DFT results

Calculations on CsOsRhP2 in I-4m2 with r²SCAN yield a 5d-projected local density of states at the Fermi level per eV per osmium atom of 0.39, a 4d-projected local density of states at the Fermi level per eV per rhodium atom of 0.28 and a 3p-projected local density of states at the Fermi level per eV per phosphorus atom of 0.21.
Calculations on Sr3CaRh in Ima2 with r²SCAN yield a formation energy from the elements of -0.2 eV atom⁻¹.
With r²SCAN, we obtain for intermetallic Zn₃Ga in I4/mmm a Zn 3d electron count per atom (filled states) of 10, an occupied Zn 3d band centre relative to E_F of -7.88 eV, a Ga 4s electron count per atom (filled states) of 1.7, an occupied Ga 4s band centre relative to E_F of -6.60 eV, a Ga 4p electron count per atom (filled states) of 3.3 and an occupied Ga 4p band centre relative to E_F of -4.08 eV.
With r²SCAN, we obtain for half-Heusler MgAuSn an average Mg Bader charge of 1.61 e, an average Au Bader charge of -1.76 e and an average Sn Bader charge of 0.15 e.
Calculations on lanthanum yttrium oxide (La₃YO₆) in Ia3̄ with r2SCAN shifted to the HSE06 gap yield a zero-frequency electronic refractive index of 1.94, an ion-clamped dielectric constant of 3.75, a real part of the complex refractive index at 589 nm of 1.97, an Abbe number of 37, an energy at which direct absorption first reaches 1 per micrometre of 4.94 eV and a computed absorption threshold measured from the band-gap energy of 0.42 eV.
With r²SCAN, we obtain for intermetallic MgPd₇ in Fm3̄m a mean atomic volume of 15 Å³ per atom.
Calculations on intermetallic HfRhPtCu in Pmmm with r²SCAN yield a real dielectric function ε_1(633 nm) of 23 and an imaginary part of the dielectric function at 633 nm of 35.
With r2SCAN + spin-orbit coupling, we obtain for zirconium cobalt silicide (Zr₃Co₆Si₂) in Im3̄m an orbital moment of Zr for a-axis magnetisation of -0.009 μB and an orbital moment of Co for a-axis magnetisation of 0.049 μB.
With r²SCAN, we obtain for Y5Co2B6 in R-3m a magnitude of C_Q(B) of 0.486 MHz and a highest B NQR frequency of 0.245 MHz.
With r²SCAN, we obtain for intermetallic Ca₂Ag₄Al₃ in Cmce a resistivity–mean free path product along the worst axis of 22.5 ×10⁻¹⁶ Ω m².
With r²SCAN, we obtain for In₃O₂F₅ in Pnma an effective electron mass in the a direction of 0.29 mₑ, an electron effective mass along b of 0.29 mₑ and an electron effective mass along the c axis of 0.32 mₑ.
Calculations on U2Rh2In in P4/mbm with r²SCAN yield an average U Bader charge of 1.36 e, an average Rh Bader charge of -1.25 e and an average In Bader charge of -0.22 e.